Simulation summary

Task: estimate the DFT-LDA result for SnPt3SSe7 (space group P3m1, No. 156) (remark: doubtful: it includes the strain energy of another functional's geometry).
Answer: formation energy from the elements -0.41 eV/atom

Task: estimate the DFT (PBEsol) result for ZnSnO3 (space group R32, No. 155) (R32 phase prior to relaxation).
Answer: formation energy from the elements -1.61 eV/atom

Q: What does MACE-MPA-0 (machine-learned potential) give for Sc2MgCdIn2O8 (space group Pm, No. 6)?
A: The formation energy from the elements is -2.39 eV/atom.

Task: estimate the DFT (PBEsol) result for In2Ga2As3P (space group P3m1, No. 156).
Answer: formation energy from the elements -0.23 eV/atom

Q: What does PET-MAD-S 1.6 (machine-learned potential) give for Zr2NbV2Re (space group C2/m, No. 12)?
A: The formation energy from the elements is -0.19 eV/atom.

Task: estimate the PET-MAD-S 1.6 (machine-learned potential) result for Ag3Cu4Al3 (space group P3m1, No. 156).
Answer: formation energy from the elements 0.01 eV/atom

Q: What does r2SCAN meta-GGA give for Cs2SnGeBr3Cl3 (space group Pmmm, No. 47) (remark: doubtful: it includes the strain energy of another functional's geometry)?
A: The formation energy from the elements is -1.47 eV/atom.

Task: estimate the PBE+D3(BJ) result for TaNbS4 (space group P-3m1, No. 164).
Answer: formation energy from the elements -1.16 eV/atom

Q: What does DFT (PBEsol) give for Pt2Ge (space group P63/mmc)?
A: The formation energy from the elements is -0.26 eV/atom.

Q: What does revTPSS give for WMoN2 (space group P-3m1) (remark: doubtful: it includes the strain energy of another functional's geometry)?
A: The formation energy from the elements is -0.34 eV/atom.

Task: estimate the DFT (PBEsol) result for PbMgSeTe (space group R3m, No. 160).
Answer: formation energy from the elements -0.71 eV/atom

Q: What does LAK give for BaSrSn2Se6 (space group Imm2, No. 44) (remark: doubtful: it includes the strain energy of another functional's geometry)?
A: The formation energy from the elements is -0.98 eV/atom.

Task: estimate the DFT (PBE) result for TaVSe5 (space group Pm, No. 6).
Answer: formation energy from the elements -0.32 eV/atom

Q: What does DFT (PBEsol) give for PdNiGe (space group P63/mmc)?
A: The formation energy from the elements is -0.27 eV/atom.

Q: What does DFT (PBE) give for Zr3N2O3 (space group Cmc21)?
A: The formation energy from the elements is -2.60 eV/atom.

Task: estimate the DFT (PBE) result for MgSnZnO3 (space group P3m1, No. 156).
Answer: formation energy from the elements -1.63 eV/atom